DFT results

We ran DFT-PBEsol on MgCdZn3Te5 [R3m] and found that its stiffness matrix element C13 is 28.65 GPa, its stiffness matrix element C33 is 80.73 GPa, its stiffness matrix element C44 is 15.05 GPa, its Poisson's ratio (Voigt–Reuss–Hill average) is 0.323, its aggregate compressional wave velocity VP is 3.585 km/s and its speed of sound (shear waves, polycrystal) is 1.832 km/s.
When a neutral As vacancy in Ba4Au2AsP [P2/m] (32-atom cell) is calculated with DFT-HSE06 (remark: doubtful: the moment doesn't fit the electron count, so bands are partly filled on this k-mesh), the theoretical maximum bandgap in the neighbourhood of the Fermi energy is 0.517 eV, the theoretical energy gap between occupied and unoccupied states is 0.000 eV, the total spin moment per cell is 0.500 Bohr magnetons and the largest atomic spin magnetic moment is 0.005 Bohr magnetons.
We ran r²SCAN+D3(BJ) on chlorine substituting for oxygen in Bi3OSe3 [P6_3/m] (sublattice concentration 1/4) (remark: doubtful) and found that its DOS within ~0.4 eV of EF is 0.278 states/eV per atom.
We ran PBEsol+SOC on an Al4Mn(110) slab [I4/m] (4.4 Å thick layer) and found that its net magnetic moment μ is 0.5 μB per atom.
When a F6SrTi(110) slab [Fm-3m] (9.1 Å thick layer) is calculated with HISS, the ionisation energy is 10.4 eV.
When a neutral interstitial hydrogen atom in La4O2Sn3Sr2 [I4/mmm] (33 atoms/cell) is calculated with DFT-r2SCAN, the largest host-atom relaxation distance is 0.140 Å.
When Al15Ga12SiSr4 [Imm2] is calculated with DFT-r2SCAN, the DOS within ~0.4 eV of EF is 0.248 states/eV per atom.
We ran DFT-r2SCAN on O substituting for S in a sheet of Mo2SSe2Te (1 in 6) (remark: doubtful) and found that its ionisation energy is 5.5 eV.